Formula, Symmetry, System, Theory, Remark, Result
orthorhombic Si2Zr, "Cmcm, #63", "Si randomly substituted for Zr, concentration 35% on the zirconium sublattice, 11.8 per 100 sites overall", GGA-PBEsol, the lattice partly rebuilt itself on relaxing; not fully relaxed, typical distance from Zr to the nearest Zr 3.55 Å; typical distance from Zr to the nearest Si 2.68 Å; typical distance from Si to the nearest Si 2.41 Å
β-N4Si3, -, "defect pair of an oxygen-on-nitrogen substitution and a vacancy on the nitrogen sublattice, 3-fold Si-coordinated N site (mean distance 1.73 Å) and 3-fold Si-coordinated N site (mean distance 1.74 Å), total magnetic moment 1 μB for q = -1 and 0 μB for q = -2", HSE06 + one-dimensional multiphonon theory, "from an extrapolated curve; depends on where the coupling is taken; such values missed their lab check badly, and real capture can be far faster", direct multiphonon capture cross-section at 300 K (electron capture at charge -1) 1.9e-19 cm²; direct multiphonon capture cross-section at 150 K (electron capture at charge -1) 1.7e-20 cm²; direct multiphonon capture cross-section at 450 K (electron capture at charge -1) 7.1e-19 cm²; direct multiphonon capture coefficient at 300 K (electron capture at charge -1) 2.6e-12 cm³/s; activation energy of the capture cross-section near 300 K (electron capture at charge -1) 0.09 eV
4H-SiC, P63mc, "Al on Si's site next to B on C's site, 4H polytype, charge -1, spin 1/2, on the hexagonal site of Si and the quasi-cubic site of C, about Cs symmetry, nucleus: Si with 3 C at 1.89 to 1.91 Å and 1 B at 1.91 Å, 1.91 Å from the atom with the most spin, mean of 2 alike", HSE06, -, net spin on the atom (in its Voronoi cell) 0.018 electrons; net s spin on the atom (in its PAW sphere) -0.002 electrons; net d spin on the atom (in its PAW sphere) 0.009 electrons
Al-substituted polar orthorhombic ZrO2 with Al on 12.5% of cation sites and 3.12% of the O sites vacant to compensate it, -, "in-plane cell vectors of the polar phase's (001) plane scaled by 0% biaxial strain, own orientation of lowest energy, one special quasi-random Zr28Al4O62 cell", r2SCAN+rVV10, not checked against measurements; the best-oriented polar phase is strongly distorted, energy relative to the monoclinic film 16.5 meV per formula unit
a-InGaZnO (In:Ga:Zn = 4:1:1), -, "In atom (bonded to 5 O; 3.10 Å from the defect) at an O vacancy with one H 4.0 Å away (charge -1; as H on metal; the missing O was bonded to 4 In; the metals nearest to the vacant site are In at 1.7 Å, In at 1.9 Å, In at 2.0 Å, Zn at 3.7 Å and Ga at 3.8 Å)", r²SCAN, "not checked against measurements; a learned potential made the glass; metals trap two of the electrons, and in HSE06 such forms are almost never as stable as charge +1; without the cell's charged background, about 0.2 eV higher per unit of positive charge; with the core hole its sign may differ", initial-state In 1s binding-energy shift (relative to its element's mean in the defect-free film) 0.24 eV; initial-state In 1s binding-energy shift (relative to the same atom without the defect) -0.02 eV
Sb2Te3, -, "primary knock-on tellurium atom, tetradymite structure, recoil atom with 6 Sb bonds, 140-atom supercell at 0 K, r2SCAN+rVV10 equilibrium lattice, kicked along [0.66 -1 0.34 -0.02], 48° off the nearest bond, line of flight 0.9 Å from the Te atom 4.2 Å ahead", r2SCAN molecular dynamics, not checked against measurements; from the kinematics of one head-on collision with a free atom, minimum H ion energy to give the threshold recoil (for any lasting damage) 482 eV; minimum He ion energy to give the threshold recoil (for any lasting damage) 127 eV; minimum B ion energy to give the threshold recoil (for any lasting damage) 52.1 eV; minimum F ion energy to give the threshold recoil (for any lasting damage) 33.2 eV; minimum Ar ion energy to give the threshold recoil (for any lasting damage) 20.7 eV; minimum As ion energy to give the threshold recoil (for any lasting damage) 16.1 eV
clean Mo(110) surface, -, "Cr atom (bonded to 6 C) of intact adsorbed Cr(CO)6, adsorbed at a surface density of 0.89 × 10¹⁴ per cm²", r2SCAN+rVV10, -, shortest bond length Cr-C 1.89 Å; longest bond length Cr-C 2.03 Å; height above the adsorbate-free surface's top heavy atom 2.4 Å
short-circuited W(110)/Pca2_1-Hf0.5Zr0.5O2(001)/W(110) heterostructure, -, "8 cation planes, ordered alloy, bcc W strained to fit the film, single-domain abrupt model, P vs cubic fluorite, top-interface electrode layer of Ti instead of W, P↓ away from the top", r2SCAN+rVV10, not checked against measurements, out-of-plane polarization in the film's middle as a share of the bulk's 114 %
"hydroxylated monoclinic HfO2(-111), with 2.3 terminal OH and 2.3 bridging OH per nm²", -, "band of the skeletal bend at Mo bonded to five F and two O (mixed with the skeletal bend at Hf bonded to F and six O; the higher in wavenumber of 2 such; one mode per cell) at the reacting site after the step O-H* + MoF6 → O-MoF5* + HF, 1.3 nm² cell", GGA-PBEsol, "such values missed their lab check in r2SCAN+rVV10; other bonds also changed, which the equation doesn't show; the product may have lower forms; less sure, as it couples to atoms that were held", harmonic wavenumber 361 cm-1
O substituting for N at the Σ3 (111)[1-10] symmetric tilt grain boundary in rock-salt TiN, -, "substituting for N 1.3 Å from the boundary plane, one solute atom per 0.70 nm²", r²SCAN, not checked against measurements, segregation energy from a substitutional site in bulk TiN (negative if bound) -0.09 eV
clean Rh(111) surface, -, "N atom (bonded to 2 H and C, and to Rh of the surface) of intact adsorbed tBuNH2, adsorbed at a surface density of 1.01 × 10¹⁴ per cm²", r2SCAN ΔSCF on r2SCAN+rVV10 geometries, "its lab check passed, but had no case like this", "core-level N 1s binding energy (from the Fermi level, calibrated to one measured line) 399.55 eV"
a-InGaZnO (In:Ga:Zn = 5:1:6), -, "Ga atom (bonded to 4 O; 3.91 Å from the defect) at an O vacancy (charge 0; the missing O was bonded to 2 In and 2 Zn; nearest metals In at 1.8 Å, In at 1.9 Å, Zn at 2.0 Å, Zn at 2.6 Å and Ga at 3.7 Å)", r²SCAN, not checked against measurements; a learned potential made the glass; with the core hole its sign may differ, initial-state Ga 1s binding-energy shift (relative to its element's mean in the defect-free film) 0.14 eV; initial-state Ga 1s binding-energy shift (relative to the same atom without the defect) 0.17 eV
H transfer to the surface (CoH(PF3)4* → Co(PF3)4* + H*) on the Si-terminated CoSi2(111) slab with a preadsorbed Co layer of 6.1 atoms nm⁻², -, lateral cell area: 1.49 nm², r2SCAN+rVV10//rev-vdW-DF2, "the same calculation in rev-vdW-DF2 missed its lab check on clean surfaces' barriers; the barrier may be far too high, as the path may not begin at the reactant's lowest pose; may include the slab's own magnetism; the program warned about an electronic state; only an estimate, as no saddle converged", energy of the transition state relative to the gas-phase reactant -0.99 eV
reaction AlH3(N(CH3)3)* → AlH2(N(CH3)3)* + H* on Al/Ni-terminated NiAl(110) precovered with 3.0 Me-amd per nm², -, "1.64 nm² cell, Me-amd: N,N'-dimethylacetamidinate", harmonic transition-state theory on rev-vdW-DF2, "this method missed its lab check on clean surfaces' barriers; getting through the layer probably has a higher barrier; may be too fast, as any rise to the separated fragments isn't counted", "log10 of the forward rate constant in s⁻¹ (200 °C) 8.7; log10 of the forward rate constant in s⁻¹ (300 °C) 8.9; log10 of the forward rate constant in s⁻¹ (400 °C) 9.1; log10 of the reaction probability per collision from the gas (300 °C, if the layer doesn't block it) -3.7"
α-cristobalite SiO2(101) surface with 4.9 single silanols/nm², -, "etch step (*NH)SiF3 + HF(g) → *NH2 + SiF4(g) (HF breaking the last Si-N back bond), 1.63 nm² slab model", HSE06-D3(BJ)//r2SCAN+rVV10, the reference surface relaxed to a lower form, "calculated gap of the thin slab with its surface states (before the step) 7.24 eV; highest occupied level of the slab (before the step, relative to vacuum) -8.71 eV; lowest unoccupied level of the slab (before the step, relative to vacuum) -1.46 eV; calculated gap of the thin slab with its surface states (after the step, with any gaseous product gone) 6.18 eV; highest occupied level of the slab (after the step, with any gaseous product gone, relative to vacuum) -7.52 eV; lowest unoccupied level of the slab (after the step, with any gaseous product gone, relative to vacuum) -1.34 eV"
vacant As site near the boundary between Al2O3 and In0.5Ga0.5As(110), -, "7.1 Å deep in In0.5Ga0.5As, measured from interface 1 (upper (110) face of In0.5Ga0.5As against Al2O3), 2 Ga + 2 In neighbours", HSE06, one site in one model; one charge is only metastable; includes a wider rearrangement of the stack; this method missed its lab check; includes rebonding, vertical level above valence band of In0.5Ga0.5As (charge -2 to -3) 1.25 eV; relaxation energy after the vertical transition (charge -2 to -3) 0.23 eV; mass-weighted displacement ΔQ between the charge states (-2/-3) 5.5 amu^½ Å
reactant complex of the gas-phase ligand exchange Sc(MeCp)3 + AlCl3 → Sc(MeCp)2Cl + Al(MeCp)Cl2, -, singlet state, r2SCAN-D4//ωB97X-D3(BJ), not checked against measurements, enthalpy at 298 K relative to the separated reactants -126.4 kJ/mol
AlN, -, "defect pair of a magnesium-on-aluminum substitution and an interstitial hydrogen atom, charge +1, spin 1/2, about Cs symmetry, nucleus: N with 3 Al at 1.91 Å and 1 Mg at 2.23 Å, with the most spin", DD-PBE0 on HSE06 geometries, -, isotropic ¹⁴N hyperfine coupling a 14.9 MHz; axial ¹⁴N hyperfine coupling b (A∥ = a + 2b) 29.7 MHz; quadrupole coupling eQVzz/h of ¹⁴N 5.06 MHz; net spin on the atom (in its Voronoi cell) 0.627 electrons
reaction Ir(hfac)(CO)2* → Ir(CO)2* + hfac* on Ir(211) precovered with 7.7 NH per nm², -, "1.82 nm² cell, hfac: hexafluoroacetylacetonate", optB88-vdW//rev-vdW-DF2, "the same calculation in rev-vdW-DF2 missed its lab check on clean surfaces' barriers; the barrier may be far too high, as the path may not begin at the reactant's lowest pose; DFT didn't follow the whole path; it binds differently on the clean surface", "energy of the transition state less that on the clean surface, both relative to the gas 2.68 eV"
diamond cubic Si, Fd-3m, "Au on Si's site next to Te on Si's site, charge +1, spin 1, about C3v symmetry, nucleus: Si with 4 Si at 2.35 to 2.36 Å, 7.71 Å from the atom with the most spin, mean of 6 alike", DD-PBE0 on HSE06 geometries, the ground state is unsure, net spin on the atom (in its Voronoi cell) 0.015 electrons
2H-MoSe2, -, lithium-on-molybdenum substitution, DD-RSH-CAM, -, "distance from the Li atom to its nearest neighbour, Se (charge 0) 2.54 Å; displacement of the Li atom from the lattice site (charge 0) 0.15 Å; distance from the Li atom to its nearest neighbour, Se (charge -1) 2.56 Å; displacement of the Li atom from the lattice site (charge -1) 0.07 Å; distance from the Li atom to its nearest neighbour, Se (charge -2) 2.56 Å; displacement of the Li atom from the lattice site (charge -2) 0.05 Å"
gaseous Zn(iPr), -, name: isopropylzinc, G0W0@ωB97X-D3(BJ)//ωB97X-D3(BJ), not checked against measurements, "binding energy of occupied level 7 (counted from the highest, with levels of like energy grouped) 14.8 eV; binding energy of occupied level 8 (counted from the highest, with levels of like energy grouped) 15.1 eV; binding energy of occupied level 9 (counted from the highest, with levels of like energy grouped) 15.3 eV; binding energy of occupied level 10 (counted from the highest, with levels of like energy grouped) 16.3 eV; binding energy of occupied level 11 (counted from the highest, with levels of like energy grouped) 16.3 eV; binding energy of occupied level 12 (counted from the highest, with levels of like energy grouped) 16.5 eV"
reactant complex of the gas-phase oxidative addition Cu(acac) + N2H4 → Cu(acac)(NH2)2, -, singlet; acac: acetylacetonate, ωB97X-D3(BJ), -, N-N distance (bond that the reaction breaks) 1.44 Å; N-N Mayer bond order (bond that the reaction breaks) 1.06; Cu-N distance (shorter bond that the reaction forms) 1.98 Å; Cu-N Mayer bond order (shorter bond that the reaction forms) 0.52; Cu-N distance (longer bond that the reaction forms) 2.81 Å; Cu-N Mayer bond order (longer bond that the reaction forms) 0.00
reactant complex of the gas-phase protolysis Sc(Me-amd)3 + CH3OH → Sc(Me-amd)2(CH3O) + HMe-amd, -, "singlet; HMe-amd: N,N'-dimethylacetamidine, Me-amd: N,N'-dimethylacetamidinate", ωB97X-D3(BJ), -, H-N distance (bond that the reaction forms) 1.76 Å; H-N Mayer bond order (bond that the reaction forms) 0.04
amorphous silicon oxycarbide with 9% C and no H (modelled as Si42C10O64), -, "reaction Si-O + HBr → Si-Br + H-O of one molecule with one Si-O bond, at one 1.63 Å bond picked as typical, with the attacked Si bonded to 4 O, and the leaving O to 2 Si at an angle of 134° to the bond", rev-vdW-DF2 on r2SCAN+rVV10 geometries, "barely checked against measurements; the glass is a bond-switching model; probably about 0.2 eV too low, to judge by coupled cluster on molecules; the attacked bond doesn't fully break", transition-state energy (relative to the free gas and the empty glass) 1.90 eV; activation barrier (from the molecule's lowest state beside the bond) 2.27 eV
bare W(110), -, "reaction Cl* + AlMe2* → AlMe2Cl (ligand's removal by a reducing agent's fragment; following AlMe2Cl → AlMe2* + Cl*; the grafted Al is bonded to four W of the surface), 1.13 nm² cell", r2SCAN+rVV10, the starting surface has a lower form, "Al-Cl distance at the transition state (a bond that the reaction forms) 2.44 Å; Al-W distance at the transition state (a bond that the reaction breaks, shortest of 4) 2.76 Å; Al-W distance at the transition state (a bond that the reaction breaks, longest of 4) 3.59 Å; Cl-W distance at the transition state (a bond that the reaction breaks, shortest of 3) 2.52 Å; Cl-W distance at the transition state (a bond that the reaction breaks, longest of 3) 3.42 Å; C-W distance at the transition state (a bond that the reaction breaks) 2.52 Å"
carbon atom adsorbed on Co/Si-terminated CoSi (100) at a CO precoverage of 3.4 per nm², -, lateral cell area: 1.17 nm², optB88-vdW//rev-vdW-DF2, the same calculation in rev-vdW-DF2 missed its lab check on clean surfaces; the surface itself rearranges, formation energy (against CH4(g) and H2(g)) 2.47 eV; change in adsorption energy from the clean surface (positive if weaker) -0.05 eV
Pd in place of one Ta atom 3.7 Å below the N-terminated ε-TaN(10-11) surface, -, -, rev-vdW-DF2, "metastable, as a structure with a displaced host atom lies over 1 eV lower", height of Pd above the clean surface's top atoms -3.85 Å; displacement of Pd from the lattice site 0.47 Å; distance from Pd to the nearest N 2.12 Å; distance from Pd to the nearest Ta 2.71 Å; Bader charge of Pd 0.22 e; largest displacement of a host atom 0.33 Å
"slab of GaN(0001) passivated with NH2 on ¾ of its uppermost Ga atoms and NH3 on the remaining ¼, at an added HCl coverage of 1.9 per nm²", -, A = 1.05 nm² per surface cell, r2SCAN+rVV10, "a rebuilt layer, which a real surface needn't reach; the polar slab has an unscreened field", number of broken back bonds in the cell 3
wet-etch step in which HF in water breaks the In-P bond of the InP cluster model In(OH)2(H2O)-PH2, -, "1 additional explicit water molecule(s), 1 M etchant, pathway starting with coordination of the new group to the metal", ωB97M-V/SMD//B3LYP-D4, this method missed its lab check; includes the metal's uptake of water; the metal may hold too few waters, Gibbs energy of the product complex relative to the separated reactants (25 °C) 6.1 kJ/mol
GaSb (space group F-43m) doped with 5.5×10²⁰ cm⁻³ S occupying 3.12% of the Sb sublattice, -, "periodic doping, neutral charge state, lattice vectors held at pristine r2SCAN+rVV10 values, SOC off", r²SCAN, not checked against measurements, shift of the valence band edge on doping (aligned at the host's cores) -0.083 eV; spectral weight kept by the valence band edge 95 %; share of the valence band edge on S 1.1 %; shift of the conduction band edge on doping (aligned at the host's cores) -0.171 eV; spectral weight kept by the conduction band edge 94 %; share of the conduction band edge on S 2.5 %
tetragonal MoSi2, "I4/mmm, #139", interstitial rhodium atom, RPBE on r2SCAN geometries, not checked against measurements; may not be converged with the cell's size, solution energy (against bulk Rh) 3.52 eV